Computed values

orthorhombic ScInO₃ [Pna2₁] by BLYP -> CBM effective mass 0.40 mₑ
tetragonal Cs₂TeBr₄I₂ [I4/mmm] by DFT-r2SCAN -> CBM effective mass 0.39 mₑ